First-principles data

crystal & space group & theory & highest plasma frequency of any direction [eV] & difference between the highest and the lowest plasma frequency [eV] \\
\hline
LaPd2Ga3 & P6/mmm & r2SCAN+rVV10 & 5.92 & 1.03 \\